First-principles data

At the r²SCAN+rVV10 level, a free-standing (010) slab of monoclinic (P21/c) HfO2 with 2 cation layers (bare) (remark: not checked against measurements; it may have no barrier to the lower form; only metastable) shows a mean bond length of O bound to 2 cations (at the surface) of 1.96 Å, a mean Bader charge of O bound to 2 cations (at the surface) of -1.21 e, a mean bond length of O bound to 3 cations (at the surface) of 2.07 Å, a mean Bader charge of O bound to 3 cations (at the surface) of -1.31 e, a mean bond length of O bound to 4 cations (at the surface) of 2.20 Å and a mean Bader charge of O bound to 4 cations (at the surface) of -1.36 e. According to r²SCAN+rVV10, a free-standing (101) film of 5 cation layers cut from tetragonal (P42/nmc) Hf0.5Zr0.5O2 (indexed on a 3.6 × 3.6 × 5.2 Å cell, Hf and Zr in alternate planes, with 2 H2O taken up on each face per 45 Å² cell) (remark: not checked against measurements; it may have no barrier to the lower form; sensitive to the arrangement of H; only metastable) has a mean bond length of O bound to 2 cations (at the face with the higher vacuum level) of 2.05 Å, a mean Bader charge of O bound to 2 cations (at the face with the higher vacuum level) of -1.31 e, a mean bond length of O bound to 3 cations (at the face with the higher vacuum level) of 2.12 Å, a mean Bader charge of O bound to 3 cations (at the face with the higher vacuum level) of -1.32 e, a mean bond length of O bound to 4 cations (at the face with the higher vacuum level) of 2.23 Å and a mean Bader charge of O bound to 4 cations (at the face with the higher vacuum level) of -1.35 e.